TaNbCo3Al3 (space group P4mm), ε_biax = +2% in the (001) plane, all other strains zero | DFT-LDA | D(E) averaged from about 0.2 eV below to about 0.2 eV above EF 0.860 states/eV per atom
Hf6CuGa2 (space group P-62m) | MS2 | D(E) averaged from about 0.2 eV below to about 0.2 eV above EF 0.926 states/eV per atom
NbCo4Ti5 (space group P4/mmm) | r2SCAN meta-GGA | D(E) averaged from about 0.2 eV below to about 0.2 eV above EF 0.678 states/eV per atom | spin polarization near EF 33.50 % | maximum atom-resolved spin moment 1.371 μB
BaNiGe3 (space group I4mm) | DFT (PBEsol) | D(E) averaged from about 0.2 eV below to about 0.2 eV above EF 0.356 states/eV per atom
YPt2Ni (space group P4/mmm) | DFT-LDA | D(E) averaged from about 0.2 eV below to about 0.2 eV above EF 0.837 states/eV per atom | average band velocity magnitude at EF 3.125 10⁵ m/s | spin polarization near EF -11.96 % | maximum atom-resolved spin moment 0.127 μB
MoAg4 (space group I4/m) | DFT (PBEsol) | D(E) averaged from about 0.2 eV below to about 0.2 eV above EF 0.590 states/eV per atom | spin polarization near EF 61.47 % | maximum atom-resolved spin moment 1.864 μB
BiTeSe3 (space group P21/m), under 2 GPa | LAK | D(E) averaged from about 0.2 eV below to about 0.2 eV above EF 0.290 states/eV per atom
La2Ir4GaGe3 (space group P-4m2) | r2SCAN+SOC | D(E) averaged from about 0.2 eV below to about 0.2 eV above EF 0.543 states/eV per atom
MnP-type NiSi (space group Pnma), +5.4% [001]/[100] shear strain | DFT (PBEsol) | D(E) averaged from about 0.2 eV below to about 0.2 eV above EF 0.264 states/eV per atom | strain energy 15.50 meV atom⁻¹ | shear stress component 7.700 GPa
Ni3AgIn4 (space group Im-3m), +2.25% [001]/[110] shear strain | DFT (PBEsol) | D(E) averaged from about 0.2 eV below to about 0.2 eV above EF 0.374 states/eV per atom | strain energy 1.188 meV atom⁻¹ | shear stress component 1.140 GPa
Hf3Ni2Si3Ge (space group Cm) | DFT (PBEsol) | D(E) averaged from about 0.2 eV below to about 0.2 eV above EF 0.329 states/eV per atom
1T-NbSe2 (space group P-3m1), +2.4% uniaxial strain along [1-100], other dimensions held | GFN1-xTB (tight binding) | D(E) averaged from about 0.2 eV below to about 0.2 eV above EF 1.252 states/eV per atom | average band velocity magnitude at EF 1.928 10⁵ m/s | strain energy 3.163 meV atom⁻¹ | applied uniaxial stress (σ > 0 for tension) 2.127 GPa
CoNi3Cu2 (space group P3m1), +2.4% uniaxial strain along [11-20], other dimensions held | r2SCAN meta-GGA | D(E) averaged from about 0.2 eV below to about 0.2 eV above EF 0.883 states/eV per atom | spin polarization near EF -65.59 % | maximum atom-resolved spin moment 1.939 μB
ZrNb2Al4 (space group I4/mmm) | SG4 | D(E) averaged from about 0.2 eV below to about 0.2 eV above EF 0.319 states/eV per atom
Nb2Ta5 (space group R-3m) | AM05 | D(E) averaged from about 0.2 eV below to about 0.2 eV above EF 1.343 states/eV per atom
CoNiAl2 (space group Pmma), -1% biaxial strain in the (010) plane | vdW-DF-cx | D(E) averaged from about 0.2 eV below to about 0.2 eV above EF 0.601 states/eV per atom
MnNi3Se2S2 (space group Cmm2), on the lattice of CoNi3Se2S2 | DFT-LDA | D(E) averaged from about 0.2 eV below to about 0.2 eV above EF 0.579 states/eV per atom
Hf2Cu6C (space group Fm-3m) | HSE06 hybrid DFT | D(E) averaged from about 0.2 eV below to about 0.2 eV above EF 0.419 states/eV per atom
ZrS (space group P4/nmm), -1% [100] uniaxial strain | HSE12s | D(E) averaged from about 0.2 eV below to about 0.2 eV above EF 0.504 states/eV per atom | average band velocity magnitude at EF 5.745 10⁵ m/s
ZrMoCN (space group R3m) | r2SCAN meta-GGA | D(E) averaged from about 0.2 eV below to about 0.2 eV above EF 0.368 states/eV per atom | average band velocity magnitude at EF 5.018 10⁵ m/s
V2PdCu (space group P4/mmm) | SCAN | D(E) averaged from about 0.2 eV below to about 0.2 eV above EF 0.801 states/eV per atom | average band velocity magnitude at EF 3.408 10⁵ m/s
TiMn4Mo5 (space group P4/mmm) | DFT (PBEsol) | D(E) averaged from about 0.2 eV below to about 0.2 eV above EF 1.409 states/eV per atom | spin polarization near EF 18.01 % | Hill shear modulus 47.24 GPa | Young's modulus E in the Hill approximation 132.5 GPa | elastic tensor component C11 287.1 GPa | elastic tensor component C12 229.9 GPa
NpOSe (space group P4/nmm), +0.8% uniaxial strain along [100] | r2SCAN meta-GGA (remark: doubtful: the cells may be in different spin or electronic states, so their differences needn't come from the stated change) | D(E) averaged from about 0.2 eV below to about 0.2 eV above EF 0.896 states/eV per atom | spin polarization near EF 98.71 % | maximum atom-resolved spin moment 3.184 μB
Sc3Sn (space group Pm-3m) | DFT-LDA | D(E) averaged from about 0.2 eV below to about 0.2 eV above EF 1.865 states/eV per atom | average band velocity magnitude at EF 1.804 10⁵ m/s | Hill shear modulus 36.37 GPa | Young's modulus E in the Hill approximation 94.10 GPa | elastic tensor component C11 109.2 GPa | elastic tensor component C12 59.49 GPa